Ce-doped m-HfO2 (P21/c), 6.25 cat% Ce (polar-phase (001) in-plane lattice, ε_∥ = -1%, this phase in its lowest-energy epitaxial orientation, single quasirandom Hf30Ce2O64 supercell) was studied in HSE06 on r²SCAN+rVV10 geometries (remark: not checked against measurements), where its theoretical band gap E_g (counting any defect levels) equals 4.25 eV.

monoclinic (P21/c) ZrO2 with Ba on 9.38% of the cation sites and compensating vacancies on 4.69% of the O sites (stress-free, one quasi-random Zr29Ba3O61 cell) was studied in HSE06 on r²SCAN+rVV10 geometries (remark: not checked against measurements), where its theoretical band gap E_g (counting any defect levels) equals 5.08 eV.

polar orthorhombic Hf0.5Zr0.5O2 with Te substituting for 3.12% of the cations (stress-free, Zr16Hf15TeO64 SQS supercell, one configuration) was studied in HSE06 on r²SCAN+rVV10 geometries (remark: not checked against measurements), where its theoretical band gap E_g (counting any defect levels) equals 4.55 eV.

Al0.67Sc0.33N with 8.33% cation-site Lu doping in the layered-hexagonal (h-BN-type) phase, layers held planar (stress-free, Al28Sc16Lu4N48 SQS supercell, one configuration) was studied in LDA (remark: the same calculation in HSE06 missed its lab check), where its theoretical band gap E_g (counting any defect levels) equals 1.08 eV.

Within HSE06 on r²SCAN+rVV10 geometries, polar orthorhombic (Pca21) ZrO2 with C on 3.12% of the cation sites (stress-free, one quasi-random Zr31CO64 cell, lowest unconstrained path found for polarization reversal in 32 formula units) is found to have a theoretical band gap E_g (at the transition state) of 5.52 eV.

Zn and Ta co-doped wurtzite GaN (16.7% and 8.33% of cation sites, respectively) (stress-free, Ga36Zn8Ta4N48 SQS supercell, one configuration) was studied in r²SCAN (remark: the same calculation in HSE06 missed its lab check), where its theoretical band gap E_g (counting any defect levels) equals 1.68 eV.

Within rev-vdW-DF2 with spin-orbit coupling, a parallel-stacked BN bilayer with the top-layer anions directly above the bottom-layer cations (P_⊥ = 2 GPa, sites bottom → top, anions uppercase) (remark: not checked against measurements) is found to have a theoretical band gap E_g of 4.40 eV.

Mg and Zr co-doped wurtzite GaN (16.7% and 16.7% of cation sites, respectively) (stress-free, Ga32Mg8Zr8N48 SQS supercell, one configuration) was studied in HSE06 (remark: this method missed its lab check), where its theoretical band gap E_g (counting any defect levels) equals 2.95 eV.